Simulation summary

We ran PBE+U on CaCd2V2O7 [Cmc21] and found that its lattice constant a is 19.10 Å, its lattice constant b is 5.442 Å and its lattice parameter c is 5.500 Å.
We ran GGA-PBEsol on Zn2SSe [P3m1] (+2% biaxial strain in the (0001) plane) and found that its static εr is 9.9.
We ran WC on Ni2InSb [P21] and found that its theoretical Eg is 0.00 eV.
When hexagonal Ni2In [P63/mmc] is calculated with GGA-PBE, the E_f is -0.01 eV/atom.
We ran DFT-LDA on LiLaSb2O7 [I-4m2] (under biaxial strain of -3% in the (001) plane) and found that its ΔE vs. the undeformed cell is 12.88 meV per atom and its ⟨σ∥⟩ (tension positive) is -4.822 GPa.
We ran GGA-PBEsol on a 2D sheet of ZrPtS4 and found that its ionization potential (IP) is 5.91 eV.
When ordered Hg0.5Zn0.5S [Cm] (-1.5% uniaxial deformation along [010]) is calculated with r²SCAN, the theoretical lowest direct band-gap energy E_dir is 0.837 eV.
When Au4PbSiP2As2 [Amm2] is calculated with PET-OMat-S (machine-learned potential), the E_f is 0.09 eV/atom.
We ran GGA-PBEsol on ordered Hf0.25Ti0.75O2 [Immm] and found that its V/N is 10.8 A^3/atom.
We ran GGA-PBEsol on Sn2Si3C2Ge3 [R3m] and found that its V/N is 19.0 A^3/atom.
When ordered InP0.5As0.5 [R3m] is calculated with PET-OMat-S (machine-learned potential), the V/N is 28.0 A^3/atom.
When ordered In0.8Al0.2N [R3m] is calculated with optB88-vdW, the theoretical Eg is 0.00 eV.
We ran GGA-PBE on Ag4FCl3 [P4/mmm] (+1% biaxial strain parallel to (110), zero out-of-plane strain) and found that its theoretical lowest direct band-gap energy E_dir is 2.001 eV.
When TlNaNiF4 [I4mm] is calculated with PBE+U, the mh* (harmonic average over directions) is 1.143 m₀ and the maximum spin magnetic moment on a single atom is 1.879 Bohr magnetons.
We ran GGA-PBEsol on ordered Ge0.25Si0.75O2 [P321] (under biaxial strain of +1% in the (0001) plane) and found that its lattice constant a is 5.117 Å, its lattice parameter c is 17.58 Å, its mass per unit volume is 2.373 g/cm3, its mean distance to the closest neighbouring atom is 1.636 Å, its d_min(O–first shell) is 1.619 Å and its (0001) out-of-plane strain is -0.245 %.
When ordered Hf0.5Zr0.5O2 [P21] is calculated with GGA-PBEsol, the E_f is -3.61 eV/atom.
We ran SCAN on SrZn2 [Cmmm] and found that its DOS within ~0.4 eV of EF is 0.653 states/eV per atom.
When CsCu2Br3 [Cmcm] is calculated with MACE-MPA-0 (machine-learned potential), the E_f is -0.93 eV/atom.
We ran GGA-PBE on a 2D sheet of MoReSe4 (εyy = +1.6%, other strain components zero, y in-plane and ⊥ shortest lattice vector) and found that its mean distance to the closest neighbouring atom is 2.527 Å, its geometric thickness (center to center of the outermost atoms) is 3.552 Å, its d_min(Mo–first shell) is 2.538 Å and its longest center-to-vertex distance in the Mo coordination polyhedron is 2.622 Å.
We ran SevenNet-0 (machine-learned potential) on NiAs-type NiSe and found that its E_f is -0.24 eV/atom. When NiSe (phase not stated) is measured, the formation enthalpy is -0.319 eV/atom (precipitated).
When BaSrBi [I4/mmm] (+2% biaxial strain in the (001) plane, other dimensions held) is calculated with SevenNet-0 (machine-learned potential), the ΔE vs. the undeformed cell is 3.260 meV per atom and the ⟨σ∥⟩ (tension positive) is 0.579 GPa.
When YLuO3 [P21/m] is calculated with r²SCAN, the CBM effective mass is 0.87 m₀.
We ran PBE+D3(BJ) on AlB2N3 [P63/mmc] (at 3 GPa) (remark: doubtful) and found that its mh* (harmonic average over directions) is 2.522 m₀.
We ran HSE06@PBE on α-GeTe (under biaxial strain of -0.5% in the (11-20) plane) and found that its theoretical lowest direct band-gap energy E_dir is 0.715 eV.
We ran r²SCAN on wurtzite SiC and found that its vL (polycrystal) is 12.43 km s⁻¹, its polycrystalline transverse sound velocity is 7.927 km s⁻¹ and its elastic-constant Debye temperature TD is 1191 K. In experiments on SiC (phase not stated), the longitudinal speed of sound is 12 km/s (ceramic, 298 K, hot-pressed), the transverse speed of sound is 7.5 km/s (ceramic, 298 K, hot-pressed) and the Debye temperature is 1200 K (298 K).
When Cu2InAlO4 [P-3m1] is calculated with GW (G0W0@PBEsol), the theoretical Eg is 1.65 eV.
We ran SevenNet-l3i5 (machine-learned potential) on TiVO4 [I-4m2] (+2% biaxial strain in the (110) plane) and found that its ΔE vs. the undeformed cell is 4.730 meV per atom and its ⟨σ∥⟩ (tension positive) is 3.232 GPa.
We ran r²SCAN on cubic CsSnBr3 (under biaxial strain of -1% in the (110) plane) and found that its mh* (harmonic average over directions) is 0.058 m₀, its ΔE vs. the undeformed cell is 1.003 meV per atom and its ⟨σ∥⟩ (tension positive) is -0.381 GPa.
We ran HSE06@PBE on ordered Ga0.5In1.5O3 [Pm] (ε = +3% along [100], all other strain components zero) and found that its theoretical lowest direct band-gap energy E_dir is 2.389 eV.
We ran r²SCAN on Cu2FeO3 [Pc] and found that its net magnetic moment μ is 0.00 μB per atom.
When BaSnN3 [Pm-3m] (at 1.5 GPa) is calculated with r²SCAN, the softest optical mode frequency at q = 0 (negative if unstable) is 129.5 cm^-1.
When L10 NiFe [P4/mmm] (under biaxial strain of -4.5% in the (001) plane) is calculated with GGA-PBE, the theoretical Eg is 0.00 eV.